Computed values

Compound  Case  Method  Remark  Result
zincblende GaAs  H_As, neutral charge state, relaxed off-site H, interstitial-vacancy-like configuration  HSE06  from a small supercell, whose images affect the defect strongly  shortest H–Ga distance among the neighbors of H and of its initial site 1.58 Å; d(H–Ga) for the 2nd–3rd closest Ga neighboring H or its starting site 2.79 Å; d(H–Ga) for the 4th closest Ga atom among the neighbours of H and of its initial site 3.03 Å; H–As distance for the 2 nearest As atoms among the neighbors of H and of its initial site 3.24 Å
monoclinic Ga₂O₃  Hᵢ, charge state +1  HSE06  -  H–Ga distance (3rd nearest Ga atom) 2.48 Å; H–Ga stretching force constant for the 3rd nearest Ga atom 2.1 eV/Å²; hydrogen–gallium separation for the 4th to 5th closest neighbouring gallium atoms 2.51 Å; k_stretch(H–Ga) for the 4th–5th nearest Ga 2.4 eV/Å²